First-principles data

HSE06 run on AlGaNAs [P3m1, trigonal], pressure: 9 GPa finished: DOS near E_F (about ±0.2 eV) = 0.089 states/eV per atom
optB88-vdW run on VIr2Rh intermetallic [P4/mmm, tetragonal], +2% (110) biaxial strain, out-of-plane dimension fixed finished: DOS near E_F (about ±0.2 eV) = 0.613 states/eV per atom, average Fermi velocity = 4.586 10⁵ m/s, energy relative to the unstrained structure = 24.27 meV per atom, half-trace of the in-plane stress tensor (compression negative) = 13.09 GPa
LDA run on NiCu3 intermetallic [Cmmm, orthorhombic] finished: DOS near E_F (about ±0.2 eV) = 0.509 states/eV per atom, average Fermi velocity = 4.847 10⁵ m/s
HSE06 run on CdMg2Cu2 intermetallic [I4/mmm, tetragonal] (remark: doubtful) finished: DOS near E_F (about ±0.2 eV) = 0.328 states/eV per atom
HSE06 run on lanthanum aluminum telluride La2AlTe [Cmcm, orthorhombic], lattice fixed to that of La2InTe finished: DOS near E_F (about ±0.2 eV) = 0.521 states/eV per atom
BLYP run on Sr2MnO2F2 [I4/mmm], on the lattice of Sr2CuO2F2 finished: DOS near E_F (about ±0.2 eV) = 0.335 states/eV per atom, degree of spin polarisation around E_F = -78.25 %, maximum local spin moment = 3.010 Bohr magnetons
OFR2 run on LuCu4In [F-43m] finished: DOS near E_F (about ±0.2 eV) = 0.108 states/eV per atom
r²SCAN run on L11 PdPt [R-3m, rhombohedral] finished: DOS near E_F (about ±0.2 eV) = 1.799 states/eV per atom, average Fermi velocity = 3.573 10⁵ m/s, Drude ħω_p (rms average over x, y and z) = 7.654 eV, basal-plane Drude plasma energy ħω_p = 7.897 eV, Drude plasma energy ħω_p along the c axis = 7.142 eV, (ρλ)_avg over directions = 4.501 10⁻¹⁶ Ω m²
r²SCAN+SOC run on Ta5Ru intermetallic [Cmmm, orthorhombic] finished: DOS near E_F (about ±0.2 eV) = 0.788 states/eV per atom
vdW-DF-C09 run on Ru2LaGeP [I4mm, tetragonal], +2% (001) biaxial strain, out-of-plane dimension fixed finished: DOS near E_F (about ±0.2 eV) = 0.435 states/eV per atom, energy relative to the unstrained structure = 15.98 meV per atom, half-trace of the in-plane stress tensor (compression negative) = 6.973 GPa
PBEsol run on NiCuGa2 [I-4m2] finished: DOS near E_F (about ±0.2 eV) = 0.358 states/eV per atom, average Fermi velocity = 6.572 10⁵ m/s, arithmetic mean of the Voigt and Reuss shear moduli = 45.04 GPa, E_Hill = 122.4 GPa, elastic modulus C11 = 194.7 GPa, elastic modulus C12 = 142.5 GPa
MS-PBEl run on platinum palladium silver silicide PtPdAgSi [P4mm, tetragonal] finished: DOS near E_F (about ±0.2 eV) = 0.276 states/eV per atom, average Fermi velocity = 7.328 10⁵ m/s
HSE06 run on hafnium gallium antimonide Hf2GaSb3 [P-4m2, tetragonal], pressure: 1.5 GPa finished: DOS near E_F (about ±0.2 eV) = 0.283 states/eV per atom
r²SCAN+rVV10 run on strontium rhodium germanide SrRhGe3 [I4mm, tetragonal] finished: DOS near E_F (about ±0.2 eV) = 0.336 states/eV per atom
r²SCAN+SOC run on TiPtCu4 intermetallic [F-43m, cubic] finished: DOS near E_F (about ±0.2 eV) = 0.355 states/eV per atom
PBEsol run on PtCu4 intermetallic [I4/m, tetragonal] finished: DOS near E_F (about ±0.2 eV) = 0.330 states/eV per atom, arithmetic mean of the Voigt and Reuss shear moduli = 55.93 GPa, E_Hill = 152.8 GPa, elastic modulus C11 = 252.0 GPa, elastic modulus C12 = 152.1 GPa, elastic modulus C13 = 168.7 GPa